Simulation summary

When germanium-doped ZrO2 in the polar Pca2_1 phase, Ge on 6.25% of cation sites ((111) film at 0% biaxial strain, one quasi-random Zr30Ge2O64 cell) is calculated with r2SCAN+rVV10 (remark: not checked against measurements), the unit-cell edge length a is 5.305 Å, the b lattice parameter is 5.032 Å and the c is 5.061 Å.